Calculated properties

We ran PET-OMat-S (machine-learned potential) on Co substituting for Si (site 3 of 11) in GeSi11 (P3m1) (1 in 33) and found that its substitution energy E_sub is 1.89 eV.